Simulation summary

[HSE06] Rb3B6O10Br (space group R3m): calculated lowest direct bandgap = 6.57 eV, bandgap calculated with spin–orbit coupling (SOC) = 6.41 eV, calculated minimum direct band gap with spin-orbit coupling = 6.42 eV
[r2SCAN] NdCu4Al8 (space group I4/mmm): modulus of rigidity = 72.5 GPa, elastic modulus (E) = 179 GPa, Poisson's ratio σ = 0.23, calculated density = 5.15 g/cm^3, bulk modulus of elasticity = 111 GPa, universal anisotropy index (5G_V/GR + KV/KR − 6) = 0.02
[r2SCAN] CuInO3 (space group R3m): ε1 at 633 nm = 2.7, ε2 at 633 nm = 4.4
[r2SCAN] La3MgGa2 (space group P4/mmm): absorption cross section per particle volume (C_abs/V) for a small sphere immersed in water, 400 to 700 nm = 17 μm²/μm³, absorption cross section per particle volume (C_abs/V) for a small sphere immersed in water, 700 to 1350 nm = 3.9 μm²/μm³
[r2SCAN] Y(SeO3)Br (space group Pnma): average volume per atom = 19.4 Å3/atom
[r2SCAN] NbMnGaC (space group P-3m1): abs(CQ) for Mn = 7.72 MHz, highest pure quadrupole resonance frequency of manganese = 2.31 MHz, Ga-site Vzz = -11.8 ×10²¹ V/m², EFG asymmetry parameter η at the Ga site = 0.00, abs(CQ) for Ga = 48.8 MHz, highest pure quadrupole resonance frequency of gallium = 24.4 MHz
[r2SCAN] Sr8Al (space group I4/mmm): average volume per atom = 48.0 Å3/atom
[r2SCAN] AuSb2P (space group Pmm2): worst-axis ρ0λ = 15.4 ×10⁻¹⁶ Ω m²